r²SCAN+rVV10//rev-vdW-DF2 run on SiBr2Cl2(ads) on NbSi2(10-12) with Si termination (remark: the same calculation in rev-vdW-DF2 missed its lab check on binding energies) finished: harmonic free energy of adsorption at 10 Pa (200 °C) = 0.83 eV, harmonic free energy of adsorption at 10 Pa (300 °C) = 1.09 eV, harmonic free energy of adsorption at 10 Pa (400 °C) = 1.34 eV
rev-vdW-DF2 run on AlH3(N(CH3)3)/Rh(111) (remark: this method missed its lab check on binding energies) finished: harmonic free energy of adsorption at 10 Pa (200 °C) = -2.72 eV, harmonic free energy of adsorption at 10 Pa (300 °C) = -2.46 eV, harmonic free energy of adsorption at 10 Pa (400 °C) = -2.20 eV
r²SCAN+rVV10//rev-vdW-DF2 run on Sc(N(CH3)2)3 adsorbed on Al/Sc-terminated Al3Sc(111) (remark: the same calculation in rev-vdW-DF2 missed its lab check on binding energies) finished: harmonic free energy of adsorption at 10 Pa (200 °C) = -1.34 eV, harmonic free energy of adsorption at 10 Pa (300 °C) = -1.01 eV, harmonic free energy of adsorption at 10 Pa (400 °C) = -0.69 eV
r²SCAN+rVV10//rev-vdW-DF2 run on Al(CH3CH(CH2)CH3)2(dmap) adsorbed on Al-terminated θ-CuAl2(001), dmap: 1-dimethylamino-2-propoxide (remark: the same calculation in rev-vdW-DF2 missed its lab check on binding energies) finished: harmonic free energy of adsorption at 10 Pa (200 °C) = -0.23 eV, harmonic free energy of adsorption at 10 Pa (300 °C) = 0.08 eV, harmonic free energy of adsorption at 10 Pa (400 °C) = 0.39 eV
optB88-vdW//rev-vdW-DF2 run on HCOOH/Ru(10-15) adsorption system (remark: the same calculation in rev-vdW-DF2 missed its lab check on binding energies; some starts fell apart, so it may be short-lived) finished: harmonic free energy of adsorption at 10 Pa (200 °C) = -0.02 eV, harmonic free energy of adsorption at 10 Pa (300 °C) = 0.24 eV, harmonic free energy of adsorption at 10 Pa (400 °C) = 0.50 eV
r²SCAN+rVV10//rev-vdW-DF2 run on CHCCHCO/Co(0001) adsorption system (remark: the same calculation in rev-vdW-DF2 missed its lab check on binding energies) finished: harmonic free energy of adsorption at 10 Pa (200 °C) = -2.52 eV, harmonic free energy of adsorption at 10 Pa (300 °C) = -2.21 eV, harmonic free energy of adsorption at 10 Pa (400 °C) = -1.89 eV
rev-vdW-DF2 run on Mo((CH3)3CN)2(N(CH3)2)2 adsorbed on Si-terminated hexagonal MoSi2(10-11) (remark: this method missed its lab check on binding energies; some starts fell apart, so it may be short-lived) finished: harmonic free energy of adsorption at 10 Pa (200 °C) = -0.29 eV, harmonic free energy of adsorption at 10 Pa (300 °C) = 0.12 eV, harmonic free energy of adsorption at 10 Pa (400 °C) = 0.52 eV
rev-vdW-DF2 run on NO adsorbed on Al-terminated Al3Ta(110) (remark: this method missed its lab check on binding energies) finished: harmonic free energy of adsorption at 10 Pa (200 °C) = -1.32 eV, harmonic free energy of adsorption at 10 Pa (300 °C) = -1.06 eV, harmonic free energy of adsorption at 10 Pa (400 °C) = -0.80 eV
rev-vdW-DF2 run on CH3NHCCH adsorbate on the Al/Co-terminated CoAl(110) facet (remark: this method missed its lab check on binding energies) finished: harmonic free energy of adsorption at 10 Pa (200 °C) = -1.93 eV, harmonic free energy of adsorption at 10 Pa (300 °C) = -1.65 eV, harmonic free energy of adsorption at 10 Pa (400 °C) = -1.37 eV
optB88-vdW//rev-vdW-DF2 run on C2H6(ads) on Mo5Si3(110) with Si termination (remark: the same calculation in rev-vdW-DF2 missed its lab check on binding energies) finished: harmonic free energy of adsorption at 10 Pa (200 °C) = 0.62 eV, harmonic free energy of adsorption at 10 Pa (300 °C) = 0.81 eV, harmonic free energy of adsorption at 10 Pa (400 °C) = 0.98 eV
RPBE//rev-vdW-DF2 run on Al(CH3)F2(ads) on Al3Ti(110) with Al termination (remark: the same calculation in rev-vdW-DF2 missed its lab check on binding energies) finished: harmonic free energy of adsorption at 10 Pa (200 °C) = 0.11 eV, harmonic free energy of adsorption at 10 Pa (300 °C) = 0.37 eV, harmonic free energy of adsorption at 10 Pa (400 °C) = 0.63 eV
optB88-vdW//rev-vdW-DF2 run on Si-terminated TiSi(210) (lattice constants b < c < a) with adsorbed SiH2I2 (remark: the same calculation in rev-vdW-DF2 missed its lab check on binding energies; some starts fell apart, so it may be short-lived) finished: harmonic free energy of adsorption at 10 Pa (200 °C) = -0.71 eV, harmonic free energy of adsorption at 10 Pa (300 °C) = -0.45 eV, harmonic free energy of adsorption at 10 Pa (400 °C) = -0.19 eV
rev-vdW-DF2 run on SiHI3 adsorbed on Si-terminated C49-TiSi2(021) (axes a < c < b) (remark: this method missed its lab check on binding energies) finished: harmonic free energy of adsorption at 10 Pa (200 °C) = 0.67 eV, harmonic free energy of adsorption at 10 Pa (300 °C) = 0.93 eV, harmonic free energy of adsorption at 10 Pa (400 °C) = 1.19 eV
r²SCAN+rVV10//rev-vdW-DF2 run on MoO2Br(ads) on Mo3Si(110) with Si termination (remark: the same calculation in rev-vdW-DF2 missed its lab check on binding energies) finished: harmonic free energy of adsorption at 10 Pa (200 °C) = -3.08 eV, harmonic free energy of adsorption at 10 Pa (300 °C) = -2.77 eV, harmonic free energy of adsorption at 10 Pa (400 °C) = -2.47 eV
r²SCAN+rVV10//rev-vdW-DF2 run on CH3CH2I/Ni(111) adsorption system (remark: the same calculation in rev-vdW-DF2 missed its lab check on binding energies) finished: harmonic free energy of adsorption at 10 Pa (200 °C) = 0.02 eV, harmonic free energy of adsorption at 10 Pa (300 °C) = 0.26 eV, harmonic free energy of adsorption at 10 Pa (400 °C) = 0.50 eV
optB88-vdW//rev-vdW-DF2 run on CH3NCH2 adsorbed on Si-terminated PtSi(011) (axes b < a < c) (remark: the same calculation in rev-vdW-DF2 missed its lab check on binding energies) finished: harmonic free energy of adsorption at 10 Pa (200 °C) = -0.64 eV, harmonic free energy of adsorption at 10 Pa (300 °C) = -0.37 eV, harmonic free energy of adsorption at 10 Pa (400 °C) = -0.11 eV
rev-vdW-DF2 run on Si-terminated HfSi(210) (lattice constants b < c < a) with adsorbed HN(CH3)2 (remark: this method missed its lab check on binding energies) finished: harmonic free energy of adsorption at 10 Pa (200 °C) = -0.25 eV, harmonic free energy of adsorption at 10 Pa (300 °C) = 0.00 eV, harmonic free energy of adsorption at 10 Pa (400 °C) = 0.25 eV
r²SCAN+rVV10//rev-vdW-DF2 run on SiH4 adsorbed on Si-terminated IrSi(011) (axes b < a < c) (remark: the same calculation in rev-vdW-DF2 missed its lab check on binding energies; some starts fell apart, so it may be short-lived) finished: harmonic free energy of adsorption at 10 Pa (200 °C) = 0.66 eV, harmonic free energy of adsorption at 10 Pa (300 °C) = 0.84 eV, harmonic free energy of adsorption at 10 Pa (400 °C) = 1.02 eV
RPBE//rev-vdW-DF2 run on Mo(acac)3 adsorbed on the Mo(110) surface, acac: acetylacetonate (remark: the same calculation in rev-vdW-DF2 missed its lab check on binding energies) finished: harmonic free energy of adsorption at 10 Pa (200 °C) = -0.21 eV, harmonic free energy of adsorption at 10 Pa (300 °C) = 0.20 eV, harmonic free energy of adsorption at 10 Pa (400 °C) = 0.61 eV
RPBE//rev-vdW-DF2 run on CoI2 adsorbate on the Co/Si-terminated CoSi(100) facet (remark: the same calculation in rev-vdW-DF2 missed its lab check on binding energies) finished: harmonic free energy of adsorption at 10 Pa (200 °C) = -1.54 eV, harmonic free energy of adsorption at 10 Pa (300 °C) = -1.26 eV, harmonic free energy of adsorption at 10 Pa (400 °C) = -0.97 eV
rev-vdW-DF2 run on Al(CH3CH(CH2)CH3)2(CH3CH(CH3)O) adsorbed on Al-terminated γ-TiAl(110) (remark: this method missed its lab check on binding energies; some starts fell apart, so it may be short-lived) finished: harmonic free energy of adsorption at 10 Pa (200 °C) = -0.49 eV, harmonic free energy of adsorption at 10 Pa (300 °C) = -0.17 eV, harmonic free energy of adsorption at 10 Pa (400 °C) = 0.15 eV
rev-vdW-DF2 run on I2(ads) on CoSi2(111) with Si termination (remark: this method missed its lab check on binding energies; some starts fell apart, so it may be short-lived) finished: harmonic free energy of adsorption at 10 Pa (200 °C) = 0.04 eV, harmonic free energy of adsorption at 10 Pa (300 °C) = 0.27 eV, harmonic free energy of adsorption at 10 Pa (400 °C) = 0.50 eV
RPBE//rev-vdW-DF2 run on atomic Br adsorbed on N-terminated ε-TaN(10-11) (remark: the same calculation in rev-vdW-DF2 missed its lab check on binding energies) finished: harmonic free energy of adsorption at 10 Pa (200 °C) = -2.76 eV, harmonic free energy of adsorption at 10 Pa (300 °C) = -2.56 eV, harmonic free energy of adsorption at 10 Pa (400 °C) = -2.36 eV
r²SCAN+rVV10//rev-vdW-DF2 run on SiClF3 adsorbed on Si-terminated NiSi2(111) (remark: the same calculation in rev-vdW-DF2 missed its lab check on binding energies) finished: harmonic free energy of adsorption at 10 Pa (200 °C) = 0.87 eV, harmonic free energy of adsorption at 10 Pa (300 °C) = 1.09 eV, harmonic free energy of adsorption at 10 Pa (400 °C) = 1.32 eV